Simulation summary

HISS + transition-state theory with a kT/h prefactor run on Si DB (back-bond neighbors: 1 Ge, 1 O, 1 Si) near the SiO₂/strained Si₀.₅Ge₀.₅(001) interface (in-plane lattice constant of Si), 0.7 Å into the Si0.5Ge0.5 from interface 2, total charge +1, reaction: Si-H → bare Si + H in a nearby bond (remark: one path at one site in one model; the products have a lower arrangement; the same calculation in HSE06 missed its lab check) finished: log10(k_rev/s⁻¹) with zero-point energy correction at 125 °C = 9.4, log10(k_rev/s⁻¹) with zero-point energy correction at 400 °C = 11.1
RPBE + transition-state theory with a kT/h prefactor run on As dangling bond backed by one As atom, one Ga atom and one In atom near the Al₂O₃ interface with the As-terminated (001) face of In₀.₅Ga₀.₅As, 1.4 Å into the In0.5Ga0.5As from interface 2, the lower As-terminated (001) face of In0.5Ga0.5As against Al2O3, total charge 0, reaction: among the atoms of As• + HF, a step that breaks As-H and forms As-H (remark: one path at one site in one model; a more direct path may be much lower; more than one step, with one saddle converged; the products have a lower arrangement; not checked against measurements) finished: log10(k_rev/s⁻¹) with zero-point energy correction at 125 °C = -9.1, log10(k_rev/s⁻¹) with zero-point energy correction at 400 °C = 0.1
r2SCAN + transition-state theory with a kT/h prefactor run on a Si dangling bond (backed by three Si) near the interface of HfO2/SiO2 on Si(001), 0.6 Å into the Si from interface 4, the lower (001) face of Si against SiO2, total charge 0, reaction: Si-H → bare Si + H on a nearby anion (remark: one path at one site in one model; the products have a lower arrangement; the same calculation in HSE06 missed its lab check) finished: log10(k_rev/s⁻¹) with zero-point energy correction at 125 °C = 10.6, log10(k_rev/s⁻¹) with zero-point energy correction at 400 °C = 11.8
r2SCAN + transition-state theory with a kT/h prefactor run on a regular O atom near the interface of amorphous Al2O3 on amorphous In3GaZn2O8, 0.4 Å into the amorphous Al2O3 from interface 1, total charge +1, reaction: O-H → H on another O, sought towards the channel's middle (remark: one path at one site in one model; not checked against measurements) finished: log10(k_rev/s⁻¹) with zero-point energy correction at 125 °C = 2.4, log10(k_rev/s⁻¹) with zero-point energy correction at 400 °C = 6.9
HISS + transition-state theory with a kT/h prefactor run on Ga dangling bond with two As and one O back-bond near the Al₂O₃/Ga-terminated GaAs(001) interface, 0.5 Å into the GaAs from interface 2, the lower cation-terminated (001) face of GaAs against Al2O3, total charge 0, reaction: Ga• + HF → Ga-F + H (remark: one path at one site in one model; the released atom ends up bonded, not free; not checked against measurements) finished: log10(k_rev/s⁻¹) with zero-point energy correction at 125 °C = -4.5, log10(k_rev/s⁻¹) with zero-point energy correction at 400 °C = 2.9
RPBE + transition-state theory with a kT/h prefactor run on an O dangling bond (backed by one Si) near the interface of SiO2 on Si0.75Ge0.25(001) strained to Si, 5.3 Å into the amorphous SiO2 from interface 1, total charge 0, reaction: O-H + H′2 → O-H′ + HH′ (remark: one path at one site in one model; the products have a lower arrangement; the same calculation in HSE06 missed its lab check) finished: log10(k_rev/s⁻¹) with zero-point energy correction at 125 °C = -21.9, log10(k_rev/s⁻¹) with zero-point energy correction at 400 °C = -7.4
r2SCAN + transition-state theory with a kT/h prefactor run on N vacancy near the interface of Si₃N₄ on polar GaN surfaces, 3.9 Å into the GaN from interface 1, the Ga face, (0001), of GaN against Si3N4, total charge +2, reaction: H in the N vacancy → the vacancy + H on a nearby anion (remark: one path at one site in one model; a higher saddle may be missing; the products have a lower arrangement; not checked against measurements) finished: log10(k_rev/s⁻¹) with zero-point energy correction at 125 °C = 2.5, log10(k_rev/s⁻¹) with zero-point energy correction at 400 °C = 7.0
LC-ωPBE + transition-state theory with a kT/h prefactor run on an N dangling bond (backed by two Si and one Ga) near the interface of Si3N4 on the polar faces of Al0.25Ga0.75N, 1.5 Å into the amorphous Si3N4 from interface 1, the metal face, (0001), of Al0.25Ga0.75N against Si3N4, total charge 0, reaction: N• + H2 → N-H + H (remark: one path at one site in one model; the bonds that change differ from those named; the released atom ends up bonded, not free; more than one step, with one saddle converged; not checked against measurements) finished: log10(k_rev/s⁻¹) with zero-point energy correction at 125 °C = -19.6, log10(k_rev/s⁻¹) with zero-point energy correction at 400 °C = -6.1
HISS + transition-state theory with a kT/h prefactor run on an O vacancy near the interface of amorphous Al2O3 on amorphous InGaZnO4, 1.6 Å into the amorphous InGaZnO4 from interface 2, total charge +2, reaction: H in the O vacancy + H on a nearby anion → the vacancy + H2 (remark: one path at one site in one model; the products have a lower arrangement; not checked against measurements) finished: log10(k_rev/s⁻¹) with zero-point energy correction at 125 °C = 9.5, log10(k_rev/s⁻¹) with zero-point energy correction at 400 °C = 11.1
r2SCAN + transition-state theory with a kT/h prefactor run on a regular O atom near the interface of amorphous HfO2 on amorphous In3GaZn2O8, 2.8 Å into the amorphous In3GaZn2O8 from interface 2, total charge +1, reaction: O-H → H on another O, sought towards the channel's middle (remark: one path at one site in one model; an end point may not be fully relaxed; the products have a lower arrangement; not checked against measurements) finished: log10(k_rev/s⁻¹) with zero-point energy correction at 125 °C = 8.8, log10(k_rev/s⁻¹) with zero-point energy correction at 400 °C = 10.7
HISS + transition-state theory with a kT/h prefactor run on an N dangling bond (backed by three Ga) near the interface of SiO2 on the polar faces of GaN, 0.8 Å into the GaN from interface 2, the N face, (000-1), of GaN against SiO2, total charge 0, reaction: N• + H2 → N-H + H (remark: one path at one site in one model; not checked against measurements) finished: log10(k_rev/s⁻¹) with zero-point energy correction at 125 °C = 2.6, log10(k_rev/s⁻¹) with zero-point energy correction at 400 °C = 7.0
r2SCAN + transition-state theory with a kT/h prefactor run on intact Hf–O bond near the amorphous HfO₂/amorphous InGaZn₄O₇ interface, 0.9 Å into the amorphous HfO2 from interface 1, total charge 0, reaction: Hf-O + H2 → Hf-H + H-O (remark: one path at one site in one model; not checked against measurements) finished: log10(k_rev/s⁻¹) with zero-point energy correction at 125 °C = 3.9, log10(k_rev/s⁻¹) with zero-point energy correction at 400 °C = 7.8
RPBE + transition-state theory with a kT/h prefactor run on Si-centred dangling bond with O₂Si back-bonds near the interface of SiO₂ grown on Si(110), 1.4 Å into the amorphous SiO2 from interface 1, total charge 0, reaction: Si• + H2O → Si-OH + H (remark: one path at one site in one model; the released atom ends up bonded, not free; an end point may not be fully relaxed; more than one step, with one saddle converged; not checked against measurements) finished: log10(k_rev/s⁻¹) with zero-point energy correction at 125 °C = 1.2, log10(k_rev/s⁻¹) with zero-point energy correction at 400 °C = 6.2
HISS + transition-state theory with a kT/h prefactor run on near-interface regular oxygen atom, a-HfO₂ on a-In₂O₃, 4.2 Å into the amorphous In2O3 from interface 2, total charge +1, reaction: O-H → H on another O, sought towards the channel's middle (remark: one path at one site in one model; an end point may not be fully relaxed; may include a change elsewhere in the stack; not checked against measurements) finished: log10(k_rev/s⁻¹) with zero-point energy correction at 125 °C = 8.7, log10(k_rev/s⁻¹) with zero-point energy correction at 400 °C = 10.7
HSE06 + transition-state theory with a kT/h prefactor run on near-interface regular oxygen atom, a-HfO₂ on a-InGaZnO₄, 1.8 Å into the amorphous HfO2 from interface 1, total charge +1, reaction: O-H → H on another O, sought towards the channel's middle (remark: one path at one site in one model; not checked against measurements) finished: log10(k_rev/s⁻¹) with zero-point energy correction at 125 °C = 8.1, log10(k_rev/s⁻¹) with zero-point energy correction at 400 °C = 10.3
HISS + transition-state theory with a kT/h prefactor run on a Si dangling bond (backed by two C and one N) near the interface of nitrided SiO2 on 4H-SiC(11-20), 0.6 Å into the 4H-SiC from interface 1, total charge 0, reaction: Si-H + H′2 → Si-H′ + HH′ (remark: one path at one site in one model; an end point may not be fully relaxed; the same calculation in HSE06 missed its lab check) finished: log10(k_rev/s⁻¹) with zero-point energy correction at 125 °C = -11.5, log10(k_rev/s⁻¹) with zero-point energy correction at 400 °C = -1.3
HSE06+D3(BJ) + transition-state theory with a kT/h prefactor run on near-interface V_O, amorphous HfO₂ on 1L MoS₂, 3.1 Å into the amorphous HfO2 from interface 1, total charge +1, reaction: H in the O vacancy → the vacancy + H on a nearby anion (remark: one path at one site in one model; the products have a lower arrangement; not checked against measurements) finished: log10(k_rev/s⁻¹) with zero-point energy correction at 125 °C = 8.9, log10(k_rev/s⁻¹) with zero-point energy correction at 400 °C = 10.7
LC-ωPBE + transition-state theory with a kT/h prefactor run on Si dangling bond with two N and one O back bonds near the Si(001)/Si₄O₅N₂ interface, 1.9 Å into the amorphous Si4O5N2 from interface 1, total charge 0, reaction: Si• + NH3 → Si-NH2 + H (remark: one path at one site in one model; the bonds that change differ from those named; the released atom ends up bonded, not free; not checked against measurements) finished: log10(k_rev/s⁻¹) with zero-point energy correction at 125 °C = -5.7, log10(k_rev/s⁻¹) with zero-point energy correction at 400 °C = 2.1
r2SCAN + transition-state theory with a kT/h prefactor run on a Si dangling bond (backed by two Si and one O) near the interface of HfO2 on Si(001), 0.6 Å into the Si from interface 2, the lower (001) face of Si against HfO2, total charge 0, reaction: Si• + NH3 → Si-NH2 + H (remark: one path at one site in one model; the bonds that change differ from those named; the released atom ends up bonded, not free; not checked against measurements) finished: log10(k_rev/s⁻¹) with zero-point energy correction at 125 °C = 6.9, log10(k_rev/s⁻¹) with zero-point energy correction at 400 °C = 9.6
HSE06 + transition-state theory with a kT/h prefactor run on O vacancy in the vicinity of the a-InGaZnO₄/a-SiO₂ interface, 5.9 Å into the amorphous SiO2 from interface 2, total charge 0, reaction: Si-Si + HF → Si-F + H-Si (remark: one path at one site in one model; not checked against measurements) finished: log10(k_rev/s⁻¹) with zero-point energy correction at 125 °C = -11.2, log10(k_rev/s⁻¹) with zero-point energy correction at 400 °C = -1.1
HSE06 + transition-state theory with a kT/h prefactor run on O vacancy in the vicinity of the a-Al₂O₃/a-HfO₂ interface, 0.9 Å into the amorphous Al2O3 from interface 1, total charge +2, reaction: H in the O vacancy + H on a nearby anion → the vacancy + H2 (remark: one path at one site in one model; not checked against measurements) finished: log10(k_rev/s⁻¹) with zero-point energy correction at 125 °C = -14.2, log10(k_rev/s⁻¹) with zero-point energy correction at 400 °C = -2.9
HSE06 + transition-state theory with a kT/h prefactor run on an O vacancy near the interface of amorphous HfO2 on amorphous SiO2, 2.0 Å into the amorphous HfO2 from interface 1, total charge 0, reaction: among the atoms of the O vacancy + H2, a step that breaks Hf-H, Hf-O, Hf-H, Hf-O, Hf-O and Hf-H and forms Hf-O, Hf-H, Hf-O, Hf-O, Hf-O, Hf-O, Hf-H, Hf-H and O-Si (remark: one path at one site in one model; a more direct path may be much lower; may include a change elsewhere in the stack; not checked against measurements) finished: log10(k_rev/s⁻¹) with zero-point energy correction at 125 °C = 5.9, log10(k_rev/s⁻¹) with zero-point energy correction at 400 °C = 9.0
r2SCAN+rVV10 + transition-state theory with a kT/h prefactor run on regular Si-O bond near the interface of HfO2/SiO2 on Si0.75Ge0.25(001) strained to Si, 0.5 Å into the amorphous SiO2 from interface 1, the upper (001) face of Si0.75Ge0.25 against SiO2, total charge 0, reaction: Si-O + NH3 → Si-NH2 + H-O (remark: one path at one site in one model; the products have a lower arrangement; not checked against measurements) finished: log10(k_rev/s⁻¹) with zero-point energy correction at 125 °C = 8.9, log10(k_rev/s⁻¹) with zero-point energy correction at 400 °C = 10.7
r2SCAN+rVV10 + transition-state theory with a kT/h prefactor run on V_O near the orthorhombic Hf₀.₅Zr₀.₅O₂(100)/amorphous SiO₂ interface, 5.0 Å into the amorphous SiO2 from interface 1, total charge 0, reaction: Si-Si + a free H atom → Si• + H-Si, or a bridge of H (remark: one path at one site in one model; may include a change elsewhere in the stack; not checked against measurements) finished: log10(k_rev/s⁻¹) with zero-point energy correction at 125 °C = -3.8, log10(k_rev/s⁻¹) with zero-point energy correction at 400 °C = 3.3